Task: estimate the PBEsol result for TmFe₄B (P6/mmm, No. 191).
Answer: energy to lift an f electron into the empty bands, in the Hubbard-I limit 3.9 eV